Computed values

Formula & Symmetry & Method & Result \\
\hline
WC-type CrC & - & r2SCAN & reflectance (450 nm) 58 %; reflectance (550 nm) 59 %; reflectance (633 nm) 59 %; reflectance (650 nm) 58 % \\
PtFeTi$_{2}$Sb$_{2}$ & #122 & r2SCAN & shear modulus 68.5 GPa; Young's modulus 179 GPa; Poisson ratio 0.31; density 8.93 g/cm³; hydrostatic bulk modulus 154 GPa; universal anisotropy index 0.02 \\
Ga$_{9}$Pd$_{3}$Yb$_{2}$ & #15 & r2SCAN & permittivity at 633 nm (ε1) 2.0; permittivity at 633 nm (ε2) 37 \\
Sn$_{4}$In$_{4}$Sr & #137 & r2SCAN & interband ε2 (0.5 eV) 85; interband ε2 (0.75 eV) 106; interband ε2 (1 eV) 95; interband ε2 (1.25 eV) 79; interband ε2 (1.5 eV) 64; interband ε2 (2 eV) 33 \\